DFT results

Calculations on Sn2KCsP2 (P3m1, No. 156) (superlattice with 1/1 periodicity) with DFT (LDA) (remark: doubtful: it includes the strain energy of another functional's geometry) yield an E_f of -0.38 eV atom⁻¹.
With DFT-PBEsol, we obtain for Sn2Pb2TeSSe2 (P4/mmm, No. 123) (superlattice with 1/1 periodicity) an E_f of -0.43 eV atom⁻¹.
Calculations on ordered RhSi0.5Ge0.5 (Pmc21, No. 26) (superlattice with 3/3 periodicity) with DFT-r2SCAN yield an E_f of -0.71 eV atom⁻¹.
Calculations on GaAlPSb (Pm, No. 6) (superlattice with 2/2 periodicity) with PET-OMat-S (machine-learned potential) yield an E_f of -0.25 eV atom⁻¹.
Calculations on a sheet of InTe with r2SCAN+rVV10 (remark: doubtful: it includes the strain energy of another functional's geometry) yield an E_f of -0.38 eV atom⁻¹.
With DFT-PBEsol, we obtain for ZnCdMg2S4 (C2/m, No. 12) an E_f of -0.99 eV atom⁻¹.
Calculations on GaAlSc2N4 (Cm, No. 8) (superlattice with 1/1 periodicity) with SevenNet-0 (machine-learned potential) yield an E_f of -1.27 eV atom⁻¹.
With DFT-PBE, we obtain for Ti2ZrHfSi2Ge2 (Pm, No. 6) (superlattice with 1/1 periodicity) an E_f of -0.74 eV atom⁻¹.
With DFT-r2SCAN, we obtain for hexagonal LaBr3 (P63/m, No. 176) an E_f of -2.45 eV atom⁻¹. Experimentally, LaBr3 (P63/m) has a formation enthalpy of -218.7 kcal/mol.
Calculations on CoMnP4 (P2/m, No. 10) with DFT (LDA) (remark: doubtful: it includes the strain energy of another functional's geometry) yield an E_f of -0.65 eV atom⁻¹.
Calculations on Sn4CuAgNiCo (Pm, No. 6) (superlattice with 2/2 periodicity) with DFT-PBEsol yield an E_f of -0.10 eV atom⁻¹.
Calculations on Tl2TeCl6 (Fm-3m, No. 225) with PET-OMat-S (machine-learned potential) yield an E_f of -1.02 eV atom⁻¹.